Computed values

Ca₂TiSnSi₂O₁₀ in P1̄, v_{Si}, growth conditions most conducive to defect formation | r2SCAN with HSE06 band edges (remark: further charges may be stable) | energy of defect formation with the Fermi level at the gap centre 5.37 eV
Cu₂MgSiSeS₃ in Cm, Zn_{Cu}, growth conditions most conducive to defect formation | r2SCAN with HSE06 band edges | energy of defect formation with the Fermi level at the gap centre 1.12 eV
Ge₇Si₉ in Pm, Sn_{Ge}, 1a site at x = 0.63, y = 0, z = 0.63, growth conditions giving the lowest defect formation energy | r2SCAN with HSE06 band edges | energy of defect formation with the Fermi level at the gap centre 0.44 eV
Ba₂CaAl₂P₄ (barium calcium aluminum phosphide) in C2/m, O_{P}, Wyckoff 4i, x = 0.47, y = 0, z = 0.25, growth conditions giving the defect its lowest formation energy | r2SCAN+rVV10 with HSE06 band edges | energy of defect formation with the Fermi level at the gap centre 0.62 eV
CuAlTeS in Cc, Cu_{Al}, growth conditions most conducive to defect formation | r2SCAN with HSE06 band edges (remark: further charges may be stable) | energy of defect formation with the Fermi level at the gap centre 0.25 eV
trirutile-type magnesium tantalate, Cr_{Mg}, growth conditions most conducive to defect formation | r2SCAN with HSE06 band edges | energy of defect formation with the Fermi level at the gap centre -1.47 eV
MgCd4Te5 in R3m, Cr on Mg's site, in the growth that favours it most | r2SCAN+rVV10 with HSE06 band edges | energy of defect formation with the Fermi level at the gap centre 0.92 eV
chalcopyrite magnesium silicon arsenide, Li_{Mg}, growth conditions most conducive to defect formation | r2SCAN with HSE06 band edges | energy of defect formation with the Fermi level at the gap centre 0.34 eV
La2Ag2O2TeSe in P4mm, Zr on La's site, site 1b at 0.5 0.5 0.6, in the growth that favours it most | r2SCAN with HSE06 band edges | energy of defect formation with the Fermi level at the gap centre 1.32 eV
CsNiCl3-type cesium cadmium bromide, Hᵢ, growth conditions most conducive to defect formation | r2SCAN+rVV10 with HSE06 band edges | energy of defect formation with the Fermi level at the gap centre 1.88 eV
RbCu₂VS₄ (rubidium copper vanadium sulfide) in Ama2, Hᵢ, growth conditions most conducive to defect formation | r2SCAN with HSE06 band edges | energy of defect formation with the Fermi level at the gap centre 1.51 eV
chalcopyrite CuGaSe2 in I-42d, interstitial Se, in the growth that favours it most | r2SCAN with HSE06 band edges | energy of defect formation with the Fermi level at the gap centre 2.62 eV
Ag₂BiSbS₄ in Imma, v_{Bi}, growth conditions most conducive to defect formation | r2SCAN with HSE06 band edges (remark: By its imaginary polar vibration the perfect crystal would distort at 0 K, and these numbers are for the undistorted form) | energy of defect formation with the Fermi level at the gap centre -1.09 eV
MgB4 in Pnma, B vacancy, site 8d at 0.13 0.06 0.44, in the growth that favours it most | r2SCAN with HSE06 band edges (remark: further charges may be stable) | energy of defect formation with the Fermi level at the gap centre 2.89 eV
Bi₃InSe₆ (bismuth indium selenide) in R3m, v_{Bi}, 3a site at x = 0, y = 0, z = 0, growth conditions giving the lowest defect formation energy | r2SCAN+rVV10 with HSE06 band edges | energy of defect formation with the Fermi level at the gap centre 0.69 eV
Hg₂ZnTe₃ (mercury zinc telluride) in Cc, Te_{Zn}, growth conditions most conducive to defect formation | r2SCAN+rVV10 with HSE06 band edges | energy of defect formation with the Fermi level at the gap centre 1.61 eV